First-principles data

We ran vdW-DF2 on F adatom on clean Ru(0001) (surface coverage 0.99 /nm²) and found that its shortest bond from adsorbate F to surface Ru is 2.31 Å.